Computed values

Q: What does r²SCAN give for B1 magnesium selenide (-2.25% [111] uniaxial strain)?
A: The energy relative to the unstrained cell is 3.872 meV/atom and the uniaxial stress, positive in tension is -2.667 GPa.

Q: What does MACE-MPA-0 (machine-learned potential) give for rhombohedral MgHgO2 (magnesium mercury oxide) (R-3m, no. 166) (-1% [1-100] uniaxial strain)?
A: The energy relative to the unstrained cell is 0.496 meV/atom and the uniaxial stress, positive in tension is -1.137 GPa.

Task: estimate the PET-OMAD-S (machine-learned potential) result for A15 Cr3Ge ((001)-plane biaxial strain: -1%).
Answer: energy relative to the unstrained cell 3.746 meV/atom and mean in-plane stress, positive in tension -5.218 GPa

Q: What does DFT-LDA give for monoclinic Pb5SeTe4 (C2/m, no. 12) ((010)-plane biaxial strain: +2%)?
A: The energy relative to the unstrained cell is 7.504 meV/atom and the mean in-plane stress, positive in tension is 1.831 GPa.

Task: estimate the r²SCAN result for Al2NP (P3m1) (+1.6% biaxial strain in the (11-20) plane).
Answer: energy relative to the unstrained cell 6.052 meV/atom and mean in-plane stress, positive in tension 4.141 GPa

Task: estimate the r²SCAN result for trigonal Hf2CN4 (P-3m1, no. 164) (-1% [0001] uniaxial strain).
Answer: energy relative to the unstrained cell 1.158 meV/atom and uniaxial stress, positive in tension -2.886 GPa

Task: estimate the rigid-ion Morse (force field) result for spinel magnesium orthogermanate (+1.5% [001] uniaxial strain).
Answer: energy relative to the unstrained cell 1.232 meV/atom and uniaxial stress, positive in tension 2.532 GPa

Q: What does GGA-PBEsol give for TeSe3O (P1) (+2% biaxial strain in the (010) plane, other dimensions held)?
A: The energy relative to the unstrained cell is 1.966 meV/atom and the mean in-plane stress, positive in tension is 0.592 GPa.

Q: What does r²SCAN give for GaAl3N4 (Amm2) (-1% biaxial strain in the (001) plane)?
A: The energy relative to the unstrained cell is 2.117 meV/atom and the mean in-plane stress, positive in tension is -3.066 GPa.

Q: What does r²SCAN+rVV10 give for rhombohedral Sn2Ge3SeTe4 (R3m, no. 160) ((11-20)-plane biaxial strain: -0.8%)?
A: The energy relative to the unstrained cell is 0.923 meV/atom and the mean in-plane stress, positive in tension is -0.671 GPa.

Task: estimate the r²SCAN+D3(BJ) result for monoclinic Bi3SbS3Te3 (Pm, no. 6) (-1.6% [010] uniaxial strain).
Answer: energy relative to the unstrained cell 1.704 meV/atom and uniaxial stress, positive in tension -1.134 GPa

Task: estimate the rigid-ion Morse (force field) result for tetragonal Mg3Zn2O5 (magnesium zinc oxide) (I4/mmm, no. 139) ([001], [100] shear strain component = +1.8%).
Answer: energy relative to the unstrained cell 1.055 meV/atom and shear stress 2.012 GPa

Task: estimate the MACE-MPA-0 (machine-learned potential) result for L12 TiCo3 ((111)-plane biaxial strain: -2.4%).
Answer: energy relative to the unstrained cell 17.46 meV/atom and mean in-plane stress, positive in tension -10.51 GPa

Task: estimate the r²SCAN+D3(BJ) result for trigonal Sn3S2Se4 (P3m1, no. 156) (+1% [0001] uniaxial strain).
Answer: energy relative to the unstrained cell 0.195 meV/atom and uniaxial stress, positive in tension 0.247 GPa

Q: What does SevenNet-l3i5+D3(BJ) (machine-learned potential) give for Ruddlesden-Popper Ba2ZrO4 (I4/mmm) (-1.5% biaxial strain in the (001) plane)?
A: The energy relative to the unstrained cell is 5.707 meV/atom and the mean in-plane stress, positive in tension is -3.660 GPa.

Q: What does PET-OMat-S (machine-learned potential) give for trigonal CaLaPd2As2 (calcium lanthanum palladium arsenide) (P-3m1, no. 164) (+3.6% [11-20] uniaxial strain)?
A: The energy relative to the unstrained cell is 7.685 meV/atom and the uniaxial stress, positive in tension is 3.300 GPa.

Q: What does AM05 give for 3C-silicon carbide ((110)-plane biaxial strain: +1%)?
A: The energy relative to the unstrained cell is 3.509 meV/atom and the mean in-plane stress, positive in tension is 5.445 GPa.

Task: estimate the EAM (force field) result for MgAgAl4 (C2/m) (+1.6% biaxial strain in the (001) plane).
Answer: energy relative to the unstrained cell 2.073 meV/atom and mean in-plane stress, positive in tension 1.100 GPa

Q: What does EAM (force field) give for gamma′-trinickel aluminide ((001)-plane biaxial strain: -0.8%)?
A: The energy relative to the unstrained cell is 0.772 meV/atom and the mean in-plane stress, positive in tension is -1.395 GPa.

Q: What does r²SCAN-L give for BaPbBO3Br (P3) (+2.4% biaxial strain in the (0001) plane)?
A: The energy relative to the unstrained cell is 5.576 meV/atom and the mean in-plane stress, positive in tension is 1.889 GPa.

Q: What does r²SCAN give for InGa4PAs4 (R3m) (+0.75% biaxial strain in the (0001) plane)?
A: The energy relative to the unstrained cell is 1.283 meV/atom and the mean in-plane stress, positive in tension is 1.159 GPa.

Q: What does PET-OMAD-S (machine-learned potential) give for orthorhombic In4GaSb5 (indium gallium antimonide) (Imm2, no. 44) (+2.4% biaxial strain in (001), no Poisson relaxation)?
A: The energy relative to the unstrained cell is 10.79 meV/atom and the mean in-plane stress, positive in tension is 2.089 GPa.

Task: estimate the r²SCAN+D3(BJ)-ATM result for orthorhombic Cd2Zn3S3Se2 (Imm2, no. 44) (+3% biaxial strain in (010), no Poisson relaxation).
Answer: energy relative to the unstrained cell 18.83 meV/atom and mean in-plane stress, positive in tension 4.149 GPa

Task: estimate the PET-MAD-S 1.6+D3(BJ) (machine-learned potential) result for tetragonal Zn3SSe2 (I-4m2, no. 119) ((001)-plane biaxial strain: +0.8%).
Answer: energy relative to the unstrained cell 0.706 meV/atom and mean in-plane stress, positive in tension 0.660 GPa

Task: estimate the optPBE-vdW result for CaPb2SnTe4 (P2/m) (+2.4% uniaxial strain along [001], other dimensions held).
Answer: energy relative to the unstrained cell 3.934 meV/atom and uniaxial stress, positive in tension 1.493 GPa

Task: estimate the r²SCAN+D3(BJ) result for monoclinic PoCl (C2/m, no. 12) ((001)-plane biaxial strain: +1.5%).
Answer: energy relative to the unstrained cell 2.506 meV/atom and mean in-plane stress, positive in tension 0.814 GPa

Task: estimate the MACE-MPA-0 (machine-learned potential) result for rhombohedral MgHg3ZnTe5 (magnesium mercury zinc telluride) (R3m, no. 160) (-1.2% [11-20] uniaxial strain).
Answer: energy relative to the unstrained cell 0.637 meV/atom and uniaxial stress, positive in tension -0.485 GPa

Q: What does GGA-PBEsol give for hexagonal YPdP (yttrium palladium phosphide) (P6_3/mmc, no. 194) ((0001)-plane biaxial strain: +3%)?
A: The energy relative to the unstrained cell is 25.76 meV/atom and the mean in-plane stress, positive in tension is 7.361 GPa.

Q: What does r²SCAN+rVV10 give for trigonal B6P2AsSb3 (P3m1, no. 156) ((10-10)-plane biaxial strain: -1.6%)?
A: The energy relative to the unstrained cell is 8.344 meV/atom and the mean in-plane stress, positive in tension is -5.654 GPa.

Task: estimate the PET-OMat-S (machine-learned potential) result for tetragonal Ti2ZrVGe2 (titanium zirconium vanadium germanide) (P-4m2, no. 115) (-1.5% biaxial strain in (001), no Poisson relaxation).
Answer: energy relative to the unstrained cell 6.617 meV/atom and mean in-plane stress, positive in tension -4.266 GPa

Task: estimate the GGA-PBEsol result for trigonal ScGaAl2N4 (scandium gallium aluminum nitride) (P3m1, no. 156) (-1% [0001] uniaxial strain).
Answer: energy relative to the unstrained cell 0.842 meV/atom and uniaxial stress, positive in tension -2.295 GPa

Q: What does PET-MAD-S 1.6+D3(BJ) (machine-learned potential) give for TeO3 (R-3c) (-1% biaxial strain in the (0001) plane)?
A: The energy relative to the unstrained cell is 1.246 meV/atom and the mean in-plane stress, positive in tension is -1.802 GPa.